DFT results

crystal & symmetry & case & theory & remark & lowest zone-center optical phonon frequency (negative if imaginary) [cm-1] \\
\hline
AlWCO & P3m1 & - & PET-OMAD-S (machine-learned potential) & - & 81.98 \\
hexagonal ReB2 & P63/mmc & +2% uniaxial strain along [1-100], other dimensions held & DFT (PBEsol) & - & 147.8 \\
Bi2Te3 & - & sheet & vdW-DF & - & 33.84 \\
PNbO4 & Cmcm & - & SevenNet-0 (machine-learned potential) & - & 127.7 \\
GeBi2Te4 & - & sheet, +0.5% biaxial strain in its plane & DFT (PBEsol) & - & 31.55 \\
AlSb & Cmcm & - & DFT (PBEsol) & - & 65.08 \\
BAl3Sb2As2 & Amm2 & - & PBE+D4 & - & 43.66 \\
InAlO3 & R3 & - & MACE-MPA-0 (machine-learned potential) & - & 137.6 \\
C2Si & P3m1 & -3.6% biaxial strain in the (0001) plane & CHGNet 0.3.0 (machine-learned potential) & - & 201.4 \\
wurtzite Si0.5Ge0.5 & P6_3mc & - & PW91 & - & 71.36 \\
SnSb2Te4 & - & nanosheet, +1.6% biaxial strain in its plane & PET-OMat-S (machine-learned potential) & - & 29.38 \\
Mg2CdZnSe4 & R-3m & - & DFT (PBEsol) & - & 41.95 \\
BiSb3SeTe5 & Imm2 & - & PET-OMAD-S (machine-learned potential) & - & 14.31 \\
Nb4C3Ge & P6_3/mmc & - & PET-OMat-S (machine-learned potential) & - & 58.33 \\
MoSeTe & P-6m2 & +2.4% biaxial strain in the (0001) plane & DFT-LDA & - & 29.33 \\
CuO & - & sheet, on the lattice of SnO & SevenNet-0 (machine-learned potential) & doubtful & 214.3 \\